{"formula": "La2MnPt4Si3", "sg": "P-4m2, no. 115", "case": "Co_{Mn}, 1/4 substitution", "xc": "DFT-PBEsol", "remark": "not the ground state", "density of states N(E) averaged over approximately EF ± 0.4 eV [states/eV per atom]": 0.650, "spin polarization near EF [%]": -6.75, "total spin magnetic moment of the cell [Bohr magnetons]": 12.71, "largest on-site spin moment [Bohr magnetons]": 3.438}
{"formula": "Cs2PbCl2At2", "sg": "I4/mmm, no. 139", "case": "(100) face, t_film = 5.7 Å", "xc": "DFT-r2SCAN", "conduction band minimum below the vacuum level [eV]": 2.18}
{"formula": "Rb4K2Fe2O5", "sg": "Cm, no. 8", "xc": "PBEsol+U", "largest on-site spin moment [Bohr magnetons]": 3.556}
{"formula": "Fe2Co3Ge", "sg": "P-3m1, no. 164", "xc": "DFT-PBEsol", "largest on-site spin moment [Bohr magnetons]": 2.780}
{"formula": "ScSCl", "sg": "Pmmn, no. 59", "case": "Zr_{Sc}, 1/8 substitution", "xc": "r2SCAN+D3(BJ)", "calculated largest gap near EF [eV]": 2.128, "calculated electronic gap between occupied and empty levels [eV]": 0.000}
{"formula": "Ga4AlP3Sb2", "sg": "Cm, no. 8", "case": "(010) face, t_film = 4.0 Å", "xc": "DFT-PBEsol", "conduction band minimum below the vacuum level [eV]": 3.76}
{"formula": "Cs2PoAt6", "sg": "Fm-3m", "case": "(111) surface, 6.9 Å film", "xc": "TASK", "VBM depth below vacuum [eV]": 5.77}
{"formula": "Ba2ZnIn", "sg": "Fm-3m", "case": "(110) surface, 8.7 Å film", "xc": "DFT-HSE06", "remark": "doubtful: it includes the strain energy of another functional's geometry", "γ_surf [J/m^2]": 0.45}